First-principles data

Formula; Space group; Case; Method; Remark; Result
TiZrN2; P-6m2; starting from the P3m1 structure; PBEsol; -; "D(E) averaged from about 0.2 eV below to about 0.2 eV above EF 0.279 states/eV per atom; ΔE relative to P-6m2 0.00 meV per atom"
Sc2InGaSe6; R3; +3% biaxial strain in the (0001) plane, other dimensions held; PBEsol; -; "strain energy per atom 19.80 meV per atom; ⟨σ∥⟩ (tension positive) 4.312 GPa"
CsNaGeH6; F-43m; -; PBEsol; without LO-TO splitting; highest phonon wavenumber at q = 0 (without LO–TO splitting) 1690 cm-1
NiMn3N; P-4m2; biaxially strained by -1.2% in the (001) plane; PBEsol; -; "D(E) averaged from about 0.4 eV below to about 0.4 eV above EF 0.962 states/eV per atom; largest on-site spin moment 2.348 μ_B; strain energy per atom 3.853 meV per atom; ⟨σ∥⟩ (tension positive) -4.708 GPa"